| crystal | space group | case | theory | result | observed |
|---|---|---|---|---|---|
| 6H-ZnS | P63mc | - | HSE06 | calculated minimum direct band gap 3.409 eV | band gap = 3.84 eV (6H) |
| CaMg5Se6 | C2/m | -0.5% biaxial strain in the (100) plane | PBEsol | static dielectric constant κ 17 | - |